## MoSi2-type PdTi2 in #139
rev-vdW-DF2 results
remark: without LO-TO splitting
top optical phonon: 312 cm-1